Calculated properties

the study of doping limits (r2SCAN, against HSE06's band edges) predicts that LiCu3Ti2O6 [C2/m] has a p-type doping limit above the valence-band top of 0.36 eV and a n-type doping limit below the conduction-band bottom of 0.92 eV.

the study of doping limits (r2SCAN+rVV10, against HSE06's band edges) gives LaYSe2F2 [R-3m] a p-type doping limit above the valence-band top of 0.46 eV.

the study of doping limits (r2SCAN+rVV10, against HSE06's band edges) predicts that ordered SiSe0.25S1.75 [C2] has a p-type doping limit above the valence-band top of -0.74 eV, a n-type doping limit below the conduction-band bottom of -0.71 eV and a higher doping limit of -0.71 eV.

the study of doping limits (r2SCAN, against HSE06's band edges) gives Sr2CaONF [Imm2] a p-type doping limit above the valence-band top of 0.84 eV and a lower doping limit of 0.84 eV.

the study of doping limits (r2SCAN+rVV10, against HSE06's band edges) gives In2Se3 [Cm] a p-type doping limit above the valence-band top of 0.39 eV and a n-type doping limit below the conduction-band bottom of -0.48 eV.

the study of doping limits (r2SCAN, against HSE06's band edges) gives γ-Ca2SiO4 a p-type doping limit above the valence-band top of 0.61 eV and a n-type doping limit below the conduction-band bottom of 0.00 eV.

the study of doping limits (r2SCAN, against HSE06's band edges) gives ordered Sn0.1Si0.9 [Imm2] a p-type doping limit above the valence-band top of -0.95 eV and a n-type doping limit below the conduction-band bottom of -0.86 eV.

the study of doping limits (r2SCAN, against HSE06's band edges) predicts that CaCu2TiO4 [P2/c] has a p-type doping limit above the valence-band top of -0.28 eV and a n-type doping limit below the conduction-band bottom of 1.19 eV.

the study of doping limits (r2SCAN, against HSE06's band edges) gives Li3CuGa4S8 [P-4] a p-type doping limit above the valence-band top of 0.33 eV and a n-type doping limit below the conduction-band bottom of 1.10 eV.

the study of doping limits (r2SCAN, against HSE06's band edges) predicts that Cd3In3As2PSe3 [Pmm2] has a p-type doping limit above the valence-band top of 0.33 eV and a n-type doping limit below the conduction-band bottom of -0.71 eV.

the study of doping limits (r2SCAN, against HSE06's band edges) predicts that chalcopyrite CdGeAs2 has a p-type doping limit above the valence-band top of -0.31 eV and a n-type doping limit below the conduction-band bottom of -0.61 eV.

the study of doping limits (r2SCAN, against HSE06's band edges) predicts that chalcopyrite CuAlS2 has a p-type doping limit above the valence-band top of -0.28 eV and a n-type doping limit below the conduction-band bottom of 1.47 eV.

the study of doping limits (r2SCAN+rVV10, against HSE06's band edges) gives Ge2WN4 [P63/mmc] a p-type doping limit above the valence-band top of -0.76 eV.

the study of doping limits (r2SCAN, against HSE06's band edges) gives ordered PtSe0.5S0.5 [P-4] a p-type doping limit above the valence-band top of -0.42 eV and a n-type doping limit below the conduction-band bottom of -0.27 eV.

the study of doping limits (r2SCAN+rVV10, against HSE06's band edges) gives InSe [Pnnm] a p-type doping limit above the valence-band top of -0.16 eV and a n-type doping limit below the conduction-band bottom of -0.48 eV.

the study of doping limits (r2SCAN, against HSE06's band edges) gives SrCN2 [P63/mmc] a p-type doping limit above the valence-band top of 1.24 eV and a n-type doping limit below the conduction-band bottom of -0.54 eV.